First-principles data

InGaP2 in P3m1, 1 + 1 superlattice
functional: HSE06
shear modulus (Hill average): 43.60 GPa
Young's modulus (Hill average): 110.6 GPa
Poisson's ratio (Hill average): 0.268
Vickers hardness (empirical estimate): 6.583 GPa
longitudinal speed of sound in a polycrystal: 5.554 km/s
transverse speed of sound in a polycrystal: 3.125 km/s

Cd2NiCo2CuFe2 in P-4m2
functional: SevenNet-l3i5 (machine-learned potential)
remark: doubtful: it relaxed to a cell whose proportions differ from the given one's by over 8%
shear modulus (Hill average): 22.85 GPa
Young's modulus (Hill average): 64.77 GPa
elastic constant C11: 169.6 GPa
elastic constant C12: 95.36 GPa
elastic constant C13: 138.5 GPa
elastic constant C33: 149.3 GPa

GeS2 in I-42d
functional: MACE-MPA-0 (machine-learned potential)
shear modulus (Hill average): 14.63 GPa
Young's modulus (Hill average): 36.06 GPa
elastic constant C11: 43.08 GPa
elastic constant C12: 0.37 GPa
elastic constant C13: 20.11 GPa
elastic constant C33: 41.90 GPa
experimental value: GeS2 (amorphous): shear modulus = 6.06 GPa (glass, listed for glass transition range), Young's modulus = 20 GPa

Co2HfSiGe in P4/mmm, 2 + 2 superlattice
functional: MACE-MPA-0 (machine-learned potential)
shear modulus (Hill average): 84.11 GPa
Young's modulus (Hill average): 218.6 GPa
Poisson's ratio (Hill average): 0.299
longitudinal speed of sound in a polycrystal: 5.594 km/s
transverse speed of sound in a polycrystal: 2.995 km/s
elastic Debye temperature: 412.6 K

KFeO3 in Pm-3m
functional: CHGNet 0.3.0 (machine-learned potential)
shear modulus (Hill average): 57.51 GPa
Young's modulus (Hill average): 148.5 GPa
elastic constant C11: 205.1 GPa
elastic constant C12: 74.84 GPa
elastic constant C44: 52.94 GPa
highest zone-centre vibration of the computed cell: 431.7 cm⁻¹

Pt2B in P4/mmm
functional: MACE-MPA-0 (machine-learned potential)
shear modulus (Hill average): 63.02 GPa
Young's modulus (Hill average): 175.2 GPa
highest zone-centre vibration of the computed cell: 269.9 cm⁻¹
Poisson's ratio (Hill average): 0.390

ordered Zn0.5Cd0.5TiO3 in R3, superlattice with a 1 + 1 repeat
functional: MACE-MPA-0+D3(BJ) (machine-learned potential)
shear modulus (Hill average): 62.70 GPa
Young's modulus (Hill average): 166.6 GPa
highest zone-centre vibration of the computed cell: 785.7 cm⁻¹
Poisson's ratio (Hill average): 0.328
longitudinal speed of sound in a polycrystal: 6.625 km/s
transverse speed of sound in a polycrystal: 3.350 km/s

GaCr4 in I4/m
functional: PET-OMat-S (machine-learned potential)
shear modulus (Hill average): 96.39 GPa
Young's modulus (Hill average): 248.5 GPa
elastic constant C11: 314.1 GPa
elastic constant C12: 129.4 GPa
elastic constant C13: 138.7 GPa
elastic constant C33: 324.1 GPa

NbMoN in P4/nmm
functional: PET-OMat-S (machine-learned potential)
shear modulus (Hill average): 141.3 GPa
Young's modulus (Hill average): 362.7 GPa
elastic constant C11: 456.3 GPa
elastic constant C12: 229.8 GPa
elastic constant C13: 162.9 GPa
elastic constant C33: 492.1 GPa

ordered Zr0.5Hf0.25Ti0.25Si in Pm, superlattice with a 1 + 1 repeat
functional: PET-MAD-S 1.6 (machine-learned potential)
shear modulus (Hill average): 90.94 GPa
Young's modulus (Hill average): 222.5 GPa
highest zone-centre vibration of the computed cell: 411.7 cm⁻¹
Poisson's ratio (Hill average): 0.223
longitudinal speed of sound in a polycrystal: 6.300 km/s
transverse speed of sound in a polycrystal: 3.760 km/s

Sn2Sr6O in P-3m1
functional: PBEsol
shear modulus (Hill average): 18.46 GPa
Young's modulus (Hill average): 46.33 GPa
elastic constant C11: 68.46 GPa
elastic constant C12: 15.37 GPa
elastic constant C13: 11.64 GPa
elastic constant C33: 69.54 GPa

ordered SrAgBiSe1.5S1.5 in P-1, superlattice with a 2 + 2 repeat
functional: SevenNet-0+D3(BJ) (machine-learned potential)
shear modulus (Hill average): 17.88 GPa
Young's modulus (Hill average): 47.40 GPa
Poisson's ratio (Hill average): 0.326
longitudinal speed of sound in a polycrystal: 3.313 km/s
transverse speed of sound in a polycrystal: 1.684 km/s
elastic Debye temperature: 192.0 K

ordered BaGa3Si0.5Ge0.5 in Amm2, superlattice with a 1 + 1 repeat
functional: PET-MAD-S 1.6 (machine-learned potential)
shear modulus (Hill average): 25.01 GPa
Young's modulus (Hill average): 64.44 GPa
Poisson's ratio (Hill average): 0.288
longitudinal speed of sound in a polycrystal: 3.760 km/s
transverse speed of sound in a polycrystal: 2.051 km/s
elastic Debye temperature: 242.4 K

VTiB2 in Pmc2_1, superlattice with a 2 + 2 repeat
functional: PET-MAD-S 1.6 (machine-learned potential)
shear modulus (Hill average): 178.6 GPa
Young's modulus (Hill average): 410.8 GPa
highest zone-centre vibration of the computed cell: 741.2 cm⁻¹
Poisson's ratio (Hill average): 0.150
longitudinal speed of sound in a polycrystal: 9.225 km/s
transverse speed of sound in a polycrystal: 5.919 km/s

HfVFeNi in P4mm
functional: PET-OMat-S (machine-learned potential)
shear modulus (Hill average): 50.52 GPa
Young's modulus (Hill average): 137.8 GPa
elastic constant C11: 235.2 GPa
elastic constant C12: 129.3 GPa
elastic constant C13: 130.4 GPa
elastic constant C33: 271.1 GPa

ordered PbSe0.5S0.5 in P4/mmm, superlattice with a 1 + 1 repeat
functional: PET-MAD-S 1.6 (machine-learned potential)
shear modulus (Hill average): 24.96 GPa
Young's modulus (Hill average): 64.55 GPa
Poisson's ratio (Hill average): 0.293
longitudinal speed of sound in a polycrystal: 3.319 km/s
transverse speed of sound in a polycrystal: 1.795 km/s
elastic Debye temperature: 196.0 K

Rh4CuAl3 in Pmmm
functional: MACE-MPA-0 (machine-learned potential)
shear modulus (Hill average): 99.95 GPa
Young's modulus (Hill average): 255.8 GPa
Poisson's ratio (Hill average): 0.279
longitudinal speed of sound in a polycrystal: 6.163 km/s
transverse speed of sound in a polycrystal: 3.410 km/s
elastic Debye temperature: 475.9 K

ZnCoFeSi in Pmma, superlattice with a 2 + 2 repeat
functional: PET-OMat-S (machine-learned potential)
shear modulus (Hill average): 89.41 GPa
Young's modulus (Hill average): 229.2 GPa
Poisson's ratio (Hill average): 0.281
longitudinal speed of sound in a polycrystal: 6.197 km/s
transverse speed of sound in a polycrystal: 3.417 km/s
elastic Debye temperature: 505.4 K

ordered Co2FeAl0.5Ga0.5 in Pmmn, superlattice with a 2 + 2 repeat
functional: PBEsol
shear modulus (Hill average): 103.7 GPa
Young's modulus (Hill average): 267.6 GPa
Poisson's ratio (Hill average): 0.290
longitudinal speed of sound in a polycrystal: 6.520 km/s
transverse speed of sound in a polycrystal: 3.543 km/s
elastic Debye temperature: 526.6 K

GaRuSc in Imma
functional: SevenNet-l3i5 (machine-learned potential)
shear modulus (Hill average): 40.05 GPa
Young's modulus (Hill average): 109.0 GPa
Poisson's ratio (Hill average): 0.361
longitudinal speed of sound in a polycrystal: 5.091 km/s
transverse speed of sound in a polycrystal: 2.376 km/s
elastic Debye temperature: 310.8 K

Sc2C3N6 in C2/m
functional: PET-OMAD-S (machine-learned potential)
shear modulus (Hill average): 56.84 GPa
Young's modulus (Hill average): 147.2 GPa
highest zone-centre vibration of the computed cell: 2093 cm⁻¹
Poisson's ratio (Hill average): 0.295
longitudinal speed of sound in a polycrystal: 8.145 km/s
transverse speed of sound in a polycrystal: 4.391 km/s

Ba3SrCa4Si4 in Pm
functional: PET-OMat-S (machine-learned potential)
shear modulus (Hill average): 19.26 GPa
Young's modulus (Hill average): 48.12 GPa
highest zone-centre vibration of the computed cell: 220.8 cm⁻¹
Poisson's ratio (Hill average): 0.249
longitudinal speed of sound in a polycrystal: 4.186 km/s
transverse speed of sound in a polycrystal: 2.419 km/s

CrW4 in R-3m
functional: MACE-MPA-0 (machine-learned potential)
shear modulus (Hill average): 138.8 GPa
Young's modulus (Hill average): 366.1 GPa
elastic constant C11: 514.7 GPa
elastic constant C12: 240.7 GPa
elastic constant C13: 249.5 GPa
elastic constant C33: 523.7 GPa

Os2Y in Fd-3m
functional: PET-MAD-S 1.6 (machine-learned potential)
shear modulus (Hill average): 50.01 GPa
Young's modulus (Hill average): 136.8 GPa
elastic constant C11: 218.3 GPa
elastic constant C12: 150.6 GPa
elastic constant C44: 64.94 GPa
Poisson's ratio (Hill average): 0.368